a-InGaZnO (In:Ga:Zn = 1:1:2), O atom (bonded to 1 In, 1 Ga and 2 Zn; 3.74 Å from the defect) at an O vacancy (charge +2; the missing O was bonded to 2 In and 2 Zn; nearest metals Zn at 1.8 Å, In at 2.3 Å, In at 2.3 Å, Zn at 2.8 Å and Ga at 3.3 Å) by HSE06 on r2SCAN geometries (remark: such values missed their lab check; a learned potential made the glass; the sign means little, as η is near 1) -> electric quadrupole coupling constant C_Q of the O-17 nucleus 3.77 MHz
monoclinic HfO2, substitutional niobium on the hafnium site, charge 0, spin 1/2, about C1 symmetry, nucleus: Hf with 7 O at 2.04 to 2.24 Å, 3.41 Å from the atom with the most spin by PBEsol on HSE06 geometries (remark: hardly checked against measurements for such a metal; the isotropic part lacks core polarization) -> ¹⁷⁷Hf isotropic hyperfine parameter a_iso 25.2 MHz, ¹⁷⁷Hf anisotropic hyperfine parameter b (A∥ = a + 2b) 0.52 MHz
galena (PbS) [Fm-3m, #225], substitutional niobium on the lead site by HSE06 (remark: this method missed its lab check on levels) -> emission FWHM at room temperature for hole capture in charge state +2 0.28 eV
Zr2Al2O7 with an amorphous structure, reaction Al-O + H2 → Al-H + H-O of one molecule with one Al-O bond, at one 2.08 Å bond picked as typical, with the attacked Al bonded to 5 O, and the leaving O to 2 Al and 2 Zr at angles of 91°, 94° and 109° to the bond, with the molecule beside it, before it reacts by r2SCAN+rVV10 (remark: a learned potential made the glass) -> separation between the Al under attack and the departing O 2.62 Å, Al–H distance (attacked atom to the molecule's attacking atom) 2.91 Å, interatomic distance between the reacting molecule's attacking H and the migrating H 0.74 Å, distance of the transferred hydrogen atom from the leaving oxygen atom 2.81 Å
wurtzite AlN [P63mc], Ge on Al's site next to Ti on Al's site, charge +1, spin 1/2, about Cs symmetry, nucleus: N with 3 Al at 1.85 to 1.89 Å and 1 Ti at 2.03 Å, 2.03 Å from the atom with the most spin by HSE06 -> PAW-sphere p spin population of the atom 0.006 electrons
the aqueous conversion of [Ag(C10H12N2O8)(H2O)]³⁻ (roughly trigonal bipyramidal, singlet, ligand bound by 2 amine N and 2 carboxyl O) to [Ag(C10H12N2O8)]³⁻ (trigonal bipyramidal, singlet, ligand bound by 2 amine N and 3 carboxyl O), balanced by liquid water; ligand, in any protonation state: ethylenediaminetetraacetate by PBE0-D3(BJ)/SMD//B3LYP-D4 with no outer waters (remark: not checked against measurements) -> standard Gibbs energy change at 25 °C -0.9 kJ mol⁻¹
otherwise clean (2×1)-Si(001) with a lone P atom right below the active site, reaction SiH2Cl* → SiH2* + Cl* (decomposition of an adsorbed fragment; the group's Cl moves to a surface Si atom that is three or more bonds from its site, and its Si atom bonds to a surface Si atom that is two bonds from its site) at the two atoms of one dimer (Si-SiH2Cl and Si-Cl), 2.36 nm² cell by r2SCAN+rVV10 (remark: not checked against measurements; the reference surface relaxed to a lower form) -> ΔE_rxn -0.97 eV
AsGa, substitutional molybdenum on the gallium site, net spin 1 μB at charge 0 and 0 μB at charge -1 by r²SCAN (remark: the spin is unsure; one charge would lose its carrier to a band) -> configuration-coordinate difference ΔQ between the q = 0 and q = -1 equilibrium geometries 1.01 amu^½ Å, largest shift in atomic position between the relaxed 0 and -1 charge states 0.04 Å